First-principles data

HSE06 gives a GaB2P2Sb(11-20) slab (space group P3m1, No. 156) (7.2 Å film) (remark: doubtful: it includes the strain energy of another functional's geometry) a surface energy γ of 0.84 J/m^2. GGA-PBEsol predicts that a TiNiCuAl(110) slab (space group F-43m, No. 216) (4.2 Å film) has a surface energy γ of 2.04 J/m^2. SevenNet-l3i5 (machine-learned potential) predicts that an ordered Ga0.5Al0.5Cl2(001) slab (space group P21/c, No. 14) (4.7 Å film) has a surface energy γ of 0.01 J/m^2. HSE06 predicts that a PdNi5(10-10) slab (space group P-3m1, No. 164) (8.8 Å film) (remark: doubtful: it includes the strain energy of another functional's geometry) has a surface energy γ of 1.69 J/m^2. GGA-PBEsol gives the (100) surface of ZnSeF (space group C2) (13.6 Å film) a surface energy γ of 0.37 J/m^2. HISS predicts that a Co3Al4(11-20) slab (space group R3m, No. 160) (6.8 Å film) (remark: doubtful: it includes the strain energy of another functional's geometry) has a surface energy γ of 1.45 J/m^2. HSE06 gives a Zr8N3O2(110) slab (space group C2/m, No. 12) (5.5 Å film) (remark: doubtful: it includes the strain energy of another functional's geometry) a surface energy γ of 1.87 J/m^2. GGA-PBEsol predicts that a CaTlSbCl6(11-20) slab (space group P312, No. 149) (14.0 Å film) has a surface energy γ of 0.19 J/m^2. HSE06 predicts that a CoCu3Al6(11-20) slab (space group P3m1, No. 156) (8.1 Å film) (remark: doubtful: it includes the strain energy of another functional's geometry) has a surface energy γ of 1.41 J/m^2. TM gives a SnSi6C(010) slab (space group Cm, No. 8) (3.6 Å film) (remark: doubtful: it includes the strain energy of another functional's geometry) a surface energy γ of 0.98 J/m^2. r2SCAN+rVV10 gives a SrMgPdSi2(100) slab (space group I-4m2, No. 119) (6.3 Å film) a surface energy γ of 1.30 J/m^2. GGA-PBEsol predicts that the (001) surface of Au4Al (space group P213) (3.5 Å film) has a surface energy γ of 1.07 J/m^2. SevenNet-l3i5 (machine-learned potential) predicts that a Ba3Zn2P4(010) slab (space group C2/m, No. 12) (4.3 Å film) has a surface energy γ of 0.42 J/m^2. r²SCAN gives a BeCN2(100) slab (space group I-4m2, No. 119) (11.8 Å film) a surface energy γ of 0.50 J/m^2. HSE06 gives a Li2MgIn(110) slab (space group Fm-3m, No. 225) (9.4 Å film) (remark: doubtful: it includes the strain energy of another functional's geometry) a surface energy γ of 0.70 J/m^2. LDA gives a K2CdSnS4(100) slab (space group I-4, No. 82) (18.1 Å film) (remark: doubtful: it includes the strain energy of another functional's geometry) a surface energy γ of 0.31 J/m^2.